First-principles data

Compound, Symmetry, System, Functional, Remark, Highest-frequency Γ mode without LO–TO splitting [cm^-1]
W4CoAg, R-3m, -, PET-OMat-S (machine-learned potential), without LO-TO splitting, 279
ordered Sc0.5Al0.5N, P3m1, +3.6% [11-20] uniaxial strain, GGA-PBE, without LO-TO splitting, 643
B1 hafnium(III) nitride, -, pressurized to 6 GPa, MACE-MPA-0 (machine-learned potential), without LO-TO splitting, 415
NaGaSSe, R3m, -, PBE+D3(BJ), without LO-TO splitting, 300